{"compound": "B2 MgAg", "space_group": "Pm-3m", "method": "r²SCAN", "magnetic moment [μB/atom]": 0.0}
{"compound": "In6Te5", "space_group": "R-3m", "method": "r2SCAN+rVV10", "magnetic moment [μB/atom]": 0.0}
{"compound": "cubic Mg3S4V", "space_group": "Pm-3m, cubic", "method": "r²SCAN", "magnetic moment [μB/atom]": 0.0}
{"compound": "tetragonal Ni5SbTe2", "space_group": "I4/mmm, tetragonal", "method": "r2SCAN+rVV10", "magnetic moment [μB/atom]": 0.0}
{"compound": "ZnAu2SiTe4", "space_group": "I-4", "method": "HSE", "magnetic moment [μB/atom]": 0.0}
{"compound": "rock-salt GaP", "space_group": "Fm-3m", "method": "r²SCAN", "magnetic moment [μB/atom]": 0.0}
{"compound": "DyCuZnGa2", "space_group": "I4mm", "method": "GGA-PBEsol", "remark": "4f moments left out", "magnetic moment [μB/atom]": 0.0}
{"compound": "cubic AsP", "space_group": "Fm-3m, cubic", "method": "r²SCAN", "magnetic moment [μB/atom]": 0.0}
{"compound": "orthorhombic As4K4Li2NiW", "space_group": "I222, orthorhombic", "method": "r2SCAN+rVV10", "magnetic moment [μB/atom]": 0.0}
{"compound": "orthorhombic AgAsS", "space_group": "Pnma, orthorhombic", "method": "r²SCAN", "magnetic moment [μB/atom]": 0.0}
{"compound": "tetragonal CMgN2", "space_group": "I-42d, tetragonal", "method": "r2SCAN+rVV10", "magnetic moment [μB/atom]": 0.0}
{"compound": "monoclinic Al2O5Ti", "space_group": "C2/c, monoclinic", "method": "r²SCAN", "magnetic moment [μB/atom]": 0.0}
{"compound": "BaMg2WN4", "space_group": "P3121", "method": "r²SCAN", "magnetic moment [μB/atom]": 0.0}
{"compound": "trigonal Bi2Pt", "space_group": "P31m, trigonal", "method": "r2SCAN+D4", "magnetic moment [μB/atom]": 0.0}
{"compound": "rhombohedral C3N2NbTi4", "space_group": "R-3m, rhombohedral", "method": "r²SCAN", "magnetic moment [μB/atom]": 0.0}
{"compound": "rhombohedral AcNpO4", "space_group": "R-3m, rhombohedral", "method": "r2SCAN+U", "remark": "the magnetic order is undecided", "magnetic moment [μB/atom]": 0.3}